Calculated properties

Task: estimate the rev-vdW-DF2 result for an ordered monolayer of the carboxylic acid C5H10O2 (R-COOH → RCOO* + H*, R = butyl, H* on a surface anion) on bare β-Ga2O3(010) (4.37 molecules per nm², 3 per cell) (remark: not checked against measurements; the uncoated surface has a lower, rebuilt form).
Answer: reaction energy per molecule (from the uncoated surface and the gas, negative if favourable) -2.61 eV and reaction energy per area (from the uncoated surface and the gas, negative if favourable) -11.4 eV/nm²

Q: What does rev-vdW-DF2 give for an ordered monolayer of the thiol C11H25NS (R-SH → RS* + H*, R = 11-aminoundecyl, H* on a surface anion) on pristine m-ZrO2(-111) (2-molecule cell, 4.51 molecules/nm²) (remark: not checked against measurements; protons moved, so the layer isn't quite the equation's product)?
A: The reaction energy per molecule (from the uncoated surface and the gas, negative if favourable) is -2.06 eV and the reaction energy per area (from the uncoated surface and the gas, negative if favourable) is -9.3 eV/nm².